Calculated properties

Calculations on LiGa4GeSb3 (P-43m) with r2SCAN+D4 yield an energy of formation of -0.25 eV/atom.
Calculations on SrZr3CS5 (P21/c) with r2SCAN yield a net moment of 0.00 μB/atom.
With r2SCAN+U, we obtain for Cu3WO5 (Pm) a density of 6.53 g/cm³ and an energy above competing phases of 49 meV/atom.
With r2SCAN+U, we obtain for CoPd2F6 (P4_2/mnm) a largest altermagnetic splitting of 0.21 eV, a mean altermagnetic splitting of 0.038 eV and a lead of the best altermagnetic order over the best other of 8.7 meV per magnetic atom.